Simulation summary

## zinc-blende ZnSe in F-43m, Mn substituting for Zn, 1 in 16
GW (G0W0@r²SCAN) results
calculated width of the largest electronic gap close to EF: 2.216 eV
calculated gap between the highest occupied and lowest unoccupied levels: 2.216 eV
lab value: undoped ZnSe (zincblende, F-43m): band gap 2.7 eV (298 K)

## TiRuO3 in R-3, neutral Ru vacancy, 40-atom cell, from the pure elements
SevenNet-0 (machine-learned potential) results
remark: doubtful: it relaxed to a cell whose proportions differ from the given one's by over 8%
defect formation enthalpy ΔHf: -2.56 eV

## Ca3ZnAl3Ge2 in P-62m, (10-10) surface, 6.0 Å film
PBEsol results
electronic DOS in a window of about ±0.2 eV centered on the Fermi energy: 0.881 states/eV per atom

## Tl2Pb2Se3 in P-1, Sb incorporated on the Pb sublattice, 1 in 8
LDA results
remark: doubtful: it includes the strain energy of another functional's geometry
substitution energy E_sub: 0.87 eV

## (11-20) CaTlSbCl6 surface in P312, 3.5 Å film
HSE06 results
CBM depth below vacuum: 3.93 eV

## Na2Pd3O4 in Immm, Ga incorporated on the Pd sublattice (site 2 of 2), 1 in 12
GAM results
remark: doubtful: it includes the strain energy of another functional's geometry
substitution energy E_sub: -2.04 eV

## Ti5Ru8Al3 in P2/m, neutral Ti vacancy defect (next to 8 Ru), 32-atom cell, from the pure elements
r²SCAN+SOC results
remark: doubtful: it includes the strain energy of another functional's geometry
defect formation enthalpy ΔHf: 5.41 eV

## VMoO5 in P4/n, Lu substituting for Mo, 1 in 4
r2SCAN results
remark: doubtful: the average over energy may be far from the value at the Fermi level itself, and can even change the other way
electronic DOS in a window of about ±0.4 eV centered on the Fermi energy: 0.161 states/eV per atom

## BaSrSn2F12 in R-3m
WC results
remark: doubtful: it includes the strain energy of another functional's geometry
enthalpy of formation: -3.20 eV per atom

## (11-20) In5N3P2 surface in R3m, 7.5 Å film
r2SCAN results
E_surf: 0.69 J m⁻²

## Ga2AlPAs2 in C2
r2SCAN results
lattice parameter a: 5.601 Å
lattice constant b: 16.78 Å
cell parameter along the c axis: 5.601 Å

## Pb4Sn2S3Te3 in P3m1, neutral native Sn interstitial, 48-atom cell
WC results
calculated gap between the highest occupied and lowest unoccupied levels: 0.000 eV

## FeRh2S4 in I41/amd, neutral C interstitial, 28-atom cell, from the pure elements
mBEEF results
remark: doubtful: it includes the strain energy of another functional's geometry
defect formation enthalpy ΔHf: 1.82 eV

## W3VS6Se2 in Imm2, As incorporated on the S sublattice (next to 3 W), 1 in 12
r²SCAN+D3(BJ) results
substitution energy E_sub: 2.37 eV

## Hf2AlGe4 in P-4m2
optB88-vdW results
remark: doubtful: it includes the strain energy of another functional's geometry
enthalpy of formation: -0.33 eV per atom

## Ti6ZnBi in Pm-3, Pb incorporated on the Bi sublattice, 1 in 4
rev-vdW-DF2 results
electronic DOS in a window of about ±0.4 eV centered on the Fermi energy: 1.406 states/eV per atom